Relaxed structures from a DFT study of the ligand transfer O* + SiF4 → O-SiF3* + F*, which hands F to a top Mg atom (originally bonded to 5 O) on bare MgO(100)

They can include metastable forms and reference structures, such as a clean host or a free molecule. Learned potentials proposed many of the starting structures, and made any amorphous part.

A slab (F4Mg48O48Si), relaxed in r2SCAN+rVV10 with the first 32 atoms held:
101
Lattice="11.8655 0 0 0 11.8655 0 0 0 20" pbc="T T F"
O 1.464 1.476 6
O 4.431 1.476 6
O 7.397 1.476 6
O 10.364 1.476 6
Mg 2.948 2.96 6.04
Mg 5.915 2.96 6.04
Mg 8.881 2.96 6.04
Mg 11.847 2.96 6.04
O 1.464 4.442 6
O 4.431 4.442 6
O 7.397 4.442 6
O 10.364 4.442 6
Mg 2.948 5.926 6.04
Mg 5.915 5.926 6.04
Mg 8.881 5.926 6.04
Mg 11.847 5.926 6.04
O 1.464 7.408 6
O 4.431 7.408 6
O 7.397 7.408 6
O 10.364 7.408 6
Mg 2.948 8.892 6.04
Mg 5.915 8.892 6.04
Mg 8.881 8.892 6.04
Mg 11.847 8.892 6.04
O 1.464 10.375 6
O 4.431 10.375 6
O 7.397 10.375 6
O 10.364 10.375 6
Mg 2.948 11.859 6.04
Mg 5.915 11.859 6.04
Mg 8.881 11.859 6.04
Mg 11.847 11.859 6.04
Mg 1.468 1.476 8.136
Mg 4.431 1.476 8.094
Mg 7.394 1.476 8.135
Mg 10.364 1.476 8.111
O 8.881 2.962 8.114
O 11.847 2.962 8.114
Mg 1.458 4.449 8.115
Mg 4.431 4.439 8.135
Mg 7.404 4.449 8.114
Mg 10.364 4.446 8.116
O 2.945 5.926 8.114
O 5.918 5.926 8.114
O 8.884 5.929 8.113
O 11.844 5.929 8.113
Mg 1.462 7.409 8.116
Mg 4.431 7.409 8.111
Mg 7.4 7.409 8.116
Mg 10.364 7.409 8.113
O 2.945 8.891 8.114
O 5.917 8.892 8.114
O 8.884 8.889 8.113
O 11.844 8.889 8.113
Mg 1.458 10.368 8.114
Mg 4.431 10.379 8.135
Mg 7.404 10.368 8.115
Mg 10.364 10.372 8.116
O 8.881 11.855 8.114
O 11.847 11.855 8.114
O 2.96 0.005 8.153
O 5.903 0.005 8.153
O 2.96 2.947 8.153
O 5.902 2.947 8.153
O 1.455 1.475 10.212
O 7.407 1.476 10.211
O 10.364 1.476 10.229
Mg 8.898 2.958 10.196
Mg 11.83 2.958 10.196
O 10.364 4.442 10.232
O 1.435 4.473 10.226
O 4.432 4.452 10.211
O 7.427 4.473 10.226
Mg 2.949 5.943 10.196
Mg 5.913 5.943 10.196
Mg 8.886 5.932 10.198
Mg 11.841 5.932 10.198
O 1.465 7.409 10.231
O 4.431 7.409 10.229
O 7.397 7.409 10.231
O 10.364 7.409 10.234
Mg 2.949 8.875 10.196
Mg 5.913 8.875 10.196
Mg 8.886 8.886 10.197
Mg 11.841 8.886 10.198
O 1.434 10.345 10.225
O 7.427 10.345 10.225
O 4.431 10.365 10.212
O 10.364 10.375 10.231
Mg 8.898 11.859 10.196
Mg 11.83 11.859 10.195
Mg 2.846 3.061 10.271
Mg 6.017 3.061 10.269
Mg 2.846 11.756 10.27
Mg 6.016 11.756 10.27
O 4.432 1.476 10.403
Si 4.431 1.476 12.045
F 3.28 0.326 12.37
F 5.583 0.323 12.365
F 3.278 2.629 12.361
F 5.581 2.627 12.372

A slab (F4Mg48O48Si), relaxed in r2SCAN+rVV10 with the first 32 atoms held:
101
Lattice="11.8655 0 0 0 11.8655 0 0 0 20" pbc="T T F"
O 1.464 1.476 6
O 4.431 1.476 6
O 7.397 1.476 6
O 10.364 1.476 6
Mg 2.948 2.96 6.04
Mg 5.915 2.96 6.04
Mg 8.881 2.96 6.04
Mg 11.847 2.96 6.04
O 1.464 4.442 6
O 4.431 4.442 6
O 7.397 4.442 6
O 10.364 4.442 6
Mg 2.948 5.926 6.04
Mg 5.915 5.926 6.04
Mg 8.881 5.926 6.04
Mg 11.847 5.926 6.04
O 1.464 7.408 6
O 4.431 7.408 6
O 7.397 7.408 6
O 10.364 7.408 6
Mg 2.948 8.892 6.04
Mg 5.915 8.892 6.04
Mg 8.881 8.892 6.04
Mg 11.847 8.892 6.04
O 1.464 10.375 6
O 4.431 10.375 6
O 7.397 10.375 6
O 10.364 10.375 6
Mg 2.948 11.859 6.04
Mg 5.915 11.859 6.04
Mg 8.881 11.859 6.04
Mg 11.847 11.859 6.04
Mg 4.43 4.454 8.048
O 2.949 0.007 8.124
O 5.917 0.008 8.12
Mg 1.452 1.457 8.11
Mg 4.43 1.468 8.121
Mg 7.409 1.462 8.109
Mg 10.366 1.47 8.12
O 2.964 2.971 8.137
O 5.903 2.973 8.138
O 8.873 2.962 8.126
O 11.849 2.959 8.121
Mg 7.398 4.449 8.123
Mg 10.365 4.445 8.115
Mg 1.463 4.451 8.126
O 2.959 5.899 8.146
O 5.911 5.902 8.137
O 8.876 5.92 8.123
O 11.844 5.918 8.118
Mg 1.474 7.436 8.136
Mg 4.411 7.424 8.144
Mg 7.402 7.423 8.113
Mg 10.369 7.415 8.12
O 2.948 8.891 8.113
O 5.92 8.891 8.119
O 8.883 8.895 8.112
O 11.84 8.895 8.114
Mg 1.48 10.354 8.14
Mg 4.414 10.356 8.134
Mg 7.395 10.372 8.12
Mg 10.369 10.373 8.116
O 8.882 11.86 8.116
O 11.844 11.86 8.115
O 1.448 1.461 10.232
O 7.415 1.463 10.235
O 10.363 1.478 10.237
Mg 2.858 2.875 10.188
Mg 5.997 2.877 10.187
Mg 8.899 2.954 10.205
Mg 11.833 2.954 10.201
O 1.498 4.422 10.235
F 4.449 4.403 10.227
O 10.359 4.442 10.239
Mg 8.899 5.941 10.204
Mg 11.832 5.938 10.2
Mg 6.005 6.031 10.226
O 4.463 7.337 10.182
O 1.412 7.41 10.207
O 7.429 7.429 10.219
O 10.356 7.409 10.232
Mg 5.901 8.908 10.218
Mg 8.887 8.9 10.2
Mg 11.853 8.896 10.21
O 1.45 10.393 10.233
O 4.452 10.41 10.207
O 7.402 10.378 10.233
O 10.36 10.376 10.232
Mg 2.943 11.828 10.211
Mg 5.919 11.836 10.202
Mg 8.889 11.846 10.201
Mg 11.844 11.845 10.204
O 4.432 1.536 10.256
O 7.348 4.442 10.262
Mg 2.849 6.02 10.264
Mg 2.945 8.926 10.493
F 3.201 5.971 12.324
O 3.259 8.639 12.437
F 5.413 7.034 12.805
Si 3.844 7.326 12.995
F 3.619 7.047 14.533

A slab (F4Mg48O48Si), relaxed in r2SCAN+rVV10 with the first 32 atoms held:
101
Lattice="11.8655 0 0 0 11.8655 0 0 0 20" pbc="T T F"
O 1.464 1.476 6
O 4.431 1.476 6
O 7.397 1.476 6
O 10.364 1.476 6
Mg 2.948 2.96 6.04
Mg 5.915 2.96 6.04
Mg 8.881 2.96 6.04
Mg 11.847 2.96 6.04
O 1.464 4.442 6
O 4.431 4.442 6
O 7.397 4.442 6
O 10.364 4.442 6
Mg 2.948 5.926 6.04
Mg 5.915 5.926 6.04
Mg 8.881 5.926 6.04
Mg 11.847 5.926 6.04
O 1.464 7.408 6
O 4.431 7.408 6
O 7.397 7.408 6
O 10.364 7.408 6
Mg 2.948 8.892 6.04
Mg 5.915 8.892 6.04
Mg 8.881 8.892 6.04
Mg 11.847 8.892 6.04
O 1.464 10.375 6
O 4.431 10.375 6
O 7.397 10.375 6
O 10.364 10.375 6
Mg 2.948 11.859 6.04
Mg 5.915 11.859 6.04
Mg 8.881 11.859 6.04
Mg 11.847 11.859 6.04
Mg 7.374 4.425 8.01
O 8.88 0.004 8.132
Mg 1.497 1.492 8.147
Mg 4.419 1.491 8.119
Mg 10.38 1.462 8.121
O 2.945 2.96 8.104
O 5.943 2.987 8.138
O 11.835 2.961 8.139
Mg 1.492 4.418 8.143
Mg 4.421 4.41 8.137
Mg 10.364 4.438 8.148
O 2.94 5.939 8.107
O 5.957 5.916 8.137
O 11.836 5.92 8.134
Mg 1.468 7.408 8.116
Mg 4.416 7.417 8.107
Mg 7.397 7.412 8.127
Mg 10.384 7.423 8.114
O 2.946 8.891 8.11
O 5.92 8.883 8.116
O 8.884 8.886 8.122
O 11.848 8.895 8.112
Mg 1.468 10.38 8.109
Mg 4.426 10.382 8.114
Mg 7.397 10.381 8.11
Mg 10.371 10.382 8.122
O 2.933 11.84 8.098
O 5.932 11.846 8.104
O 11.848 11.86 8.122
Mg 7.362 1.495 8.165
O 8.852 2.985 8.177
O 8.854 5.899 8.172
O 4.414 1.355 10.102
O 4.449 4.537 10.129
O 10.389 1.447 10.241
Mg 8.967 2.827 10.244
Mg 0.024 2.948 10.221
Mg 0.016 5.931 10.215
Mg 2.94 5.921 10.189
Mg 5.807 6.009 10.189
Mg 8.996 6.062 10.237
O 1.469 7.412 10.231
O 4.418 7.443 10.226
O 7.399 7.381 10.245
O 10.399 7.446 10.228
Mg 0 8.905 10.197
Mg 2.947 8.898 10.195
Mg 5.906 8.909 10.195
Mg 8.888 8.924 10.2
O 1.465 10.369 10.23
O 4.433 10.351 10.224
O 7.401 10.369 10.233
O 10.365 10.376 10.24
Mg 2.95 11.847 10.186
Mg 5.896 11.839 10.183
Mg 8.879 11.838 10.213
Mg 0.001 11.853 10.211
O 1.47 1.47 10.274
O 7.389 1.504 10.292
O 1.456 4.446 10.277
O 10.299 4.44 10.267
Mg 3.018 2.945 10.521
Mg 5.653 2.856 10.546
O 7.303 4.472 10.889
F 4.38 2.924 12.092
Si 7.782 4.555 12.407
F 8.78 5.791 12.53
F 8.618 3.258 12.752
F 6.676 4.762 13.485
